| Formula | Symmetry | Theory | E_mix (ref. K2BaSnO4 and Na2BaSnO4, both C2/m) [meV/atom] |
|---|---|---|---|
| ordered K1.5Na0.5BaSnO4 | P1 | PBE+D3(BJ) | 9.714 |